Calculated properties

With RPBE, we obtain for Pt2 Si3 [P63/mmc] (ε_biax = +2.4% in the (0001) plane) a density of states within about 0.2 eV of the Fermi energy of 0.325 states/eV per atom, a strain energy per atom of 17.17 meV/atom and a half-trace of the in-plane stress tensor (compression negative) of 6.709 GPa.

Calculations on nickel monosilicide [P63/mmc] with SevenNet-l3i5 (machine-learned potential) yield a relative energy vs. the P213 polymorph of 23.02 meV/atom.

With DFT-r2SCAN, we obtain for CrMoN2 [P63/mmc] (+1.2% biaxial strain in the (0001) plane) a volume of 9.2 Å³/atom.

Calculations on lonsdaleite (carbon) (under an applied pressure of 2 GPa) with GFN1-xTB (tight binding) yield a hole eff. mass (directional harmonic avg.) of 0.548 m0. As measured, C (diamond, Fd-3m) at ambient pressure has a hole mass of 0.75 m_e (300 K, density-of-states).

With DFT-PBE, we obtain for Ge3 Si2 Sn1 [P3m1] a lowest q = 0 optical phonon frequency ν_opt (minus sign if imaginary) of 51.50 cm^-1.

With MACE-MPA-0 (machine-learned potential), we obtain for C6 Hf1 Si5 [Pm] (remark: without LO-TO splitting) a highest phonon wavenumber at q = 0 (without LO–TO splitting) of 792 cm^-1.

Calculations on Na4PtPd [R-3m] with PET-OMat-S (machine-learned potential) yield a lowest q = 0 optical phonon frequency ν_opt (minus sign if imaginary) of 35.94 cm^-1.

Calculations on tetragonal BaO2 [I4/mmm] (+5.4% shear strain between [001] and [100]) with DFT-PBE yield an effective mass of electrons of 0.60 m0.

With PBE+D3(BJ), we obtain for MgInAlO4 [Imma] (-2.25% biaxial strain in the (001) plane, other dimensions held) a computed band gap of 2.97 eV.

Calculations on Ge5 Si4 Sn1 [I-4] ([001] axis strained uniaxially by -0.8%) with DFT-r2SCAN yield a lattice parameter along the a axis of 8.948 angstrom, a lattice parameter c of 5.611 angstrom, a D_calc of 4.393 g/cm³, a mean NN distance of 2.420 angstrom, a shortest bond length from Si to its first coordination sphere of 2.396 angstrom and a maximum first-shell bond length around silicon of 2.418 angstrom.

With DFT (LDA), we obtain for orthorhombic platinum monogermanide (+1.6% (001) biaxial strain, out-of-plane dimension fixed) a density of states within about 0.2 eV of the Fermi energy of 0.263 states/eV per atom.

Calculations on WMoSe4 [P-6m2] with DFT (LDA) yield an E_f of -0.67 eV/atom.

Calculations on Ni1 Pt2 [Fm-3m] with DFT-PBEsol yield a volume of 15.3 Å³/atom.

With DFT-PBE, we obtain for Cr2 Fe1 S2 Se2 [C2/m] a volume of 17.4 Å³/atom.

With DFT-PBE, we obtain for BaTiAu4Al4 [P4mm] a density of states within about 0.2 eV of the Fermi energy of 0.591 states/eV per atom, a spin polarization near the Fermi level of 11.24 % and a maximum spin magnetic moment on a single atom of 0.744 μ_B.

Calculations on PdAuAg6 [P4/mmm] with EAM (force field) yield a lowest q = 0 optical phonon frequency ν_opt (minus sign if imaginary) of 74.17 cm^-1.

Calculations on B4 Ti3 V1 [Pm] (ε_biax = +1% in the (001) plane) with DFT-PBE yield a maximum first-shell bond length around vanadium of 2.302 angstrom and a lattice strain Δd/d0 of the (001) planes of -0.473 %.

With vdW-DF, we obtain for YNi2P2 [I4/mmm] an E_f of -0.93 eV/atom.

Calculations on As8 Nb1 Ta1 W2 [Cm] (ε_biax = -3% in the (100) plane) with PET-MAD-S 1.6 (machine-learned potential) yield a strain energy per atom of 24.01 meV/atom and a half-trace of the in-plane stress tensor (compression negative) of -7.674 GPa.

With revPBE, we obtain for W2CoNi [P4/mmm] (remark: not the ground state) a density of states within about 0.2 eV of the Fermi energy of 1.160 states/eV per atom, a spin polarization near the Fermi level of 1.10 % and a maximum spin magnetic moment on a single atom of 0.595 μ_B.

Calculations on rutile titanium dioxide [P42/mnm] with DFT-PBE yield an E_f of -3.04 eV/atom. Experimentally, TiO2 (P42/mnm) has a formation enthalpy of -218 kcal/mol (rutile, 298 K).

Calculations on chalcopyrite copper indium diselenide (ε_biax = +1% in the (001) plane) with DFT-PBEsol yield a strain energy per atom of 0.844 meV/atom and a half-trace of the in-plane stress tensor (compression negative) of 0.601 GPa.

Calculations on Ag4 Br5 Na1 [C2/m] with MACE-MPA-0 (machine-learned potential) yield a volume of 25.6 Å³/atom.

With DFT-r2SCAN, we obtain for skutterudite iridium triphosphide [Im-3] a νH of 0.218, a longitudinal wave speed cL in a polycrystal of 6.969 km/s, a polycrystalline transverse sound velocity of 4.187 km/s and a Debye temperature from elastic constants of 544.2 K.